| formula | space group | case | theory | electron affinity (EA) [eV] |
|---|---|---|---|---|
| Pb3Sn2Se2Te3 | C2/m | (100) slab, 6.4 Å film | LDA | 4.52 |